First-principles data

Crystal & Symmetry & System & Functional & Remark & Result \\
\hline
BaCuSi & P4/nmm, #129 & (100) slab, film thickness 8.3 Å & r2SCAN meta-GGA & doubtful & near-Fermi-level density of states (DOS, window half-width ≈ 0.2 eV) 0.372 states/eV per atom \\
HfZrB₄ & P6/mmm, #191 & (11-20) slab, film thickness 7.9 Å & HISS+SOC & - & near-Fermi-level density of states (DOS, window half-width ≈ 0.2 eV) 0.255 states/eV per atom \\
La₂Ni & C2/m, #12 & - & HISS & - & near-Fermi-level density of states (DOS, window half-width ≈ 0.2 eV) 0.899 states/eV per atom \\
Ag2In3Bi & Fmm2 & (110) surface, 9.9 Å film & HSE06 hybrid DFT & - & near-Fermi-level density of states (DOS, window half-width ≈ 0.2 eV) 0.289 states/eV per atom \\
IrPt4Pd3 & I4/mmm & (100) surface, 7.8 Å film & DFT-LDA & - & near-Fermi-level density of states (DOS, window half-width ≈ 0.2 eV) 1.732 states/eV per atom \\
Ir8Pd & I4/mmm & (001) surface, 7.7 Å film & BEEF-vdW & - & near-Fermi-level density of states (DOS, window half-width ≈ 0.2 eV) 1.409 states/eV per atom \\
HfNi2Si2 & P4/nmm & (100) surface, 7.4 Å film & DFT-LDA & - & near-Fermi-level density of states (DOS, window half-width ≈ 0.2 eV) 0.607 states/eV per atom \\
Mn₂Rh₆B & Fm-3m, #225 & (111) slab, film thickness 13.4 Å & DFT (PBEsol) & - & near-Fermi-level density of states (DOS, window half-width ≈ 0.2 eV) 1.285 states/eV per atom; spin polarization P close to the Fermi level 36.90 %; largest atomic spin magnetic moment 3.900 Bohr magnetons \\
Pt5Ag & Cmmm & (100) surface, 7.9 Å film & BEEF-vdW & - & near-Fermi-level density of states (DOS, window half-width ≈ 0.2 eV) 1.363 states/eV per atom \\
La₄In₂O & I4/mmm, #139 & (100) slab, film thickness 9.8 Å & r2SCAN+D3(BJ) & - & near-Fermi-level density of states (DOS, window half-width ≈ 0.2 eV) 0.801 states/eV per atom \\
AgCuNiSn & Ama2 & (010) surface, 8.9 Å film & r2SCAN meta-GGA & doubtful & near-Fermi-level density of states (DOS, window half-width ≈ 0.2 eV) 0.479 states/eV per atom \\
ScCl & R-3m, #166 & freestanding sheet, 2L & r2SCAN+rVV10 & - & near-Fermi-level density of states (DOS, window half-width ≈ 0.2 eV) 1.623 states/eV per atom \\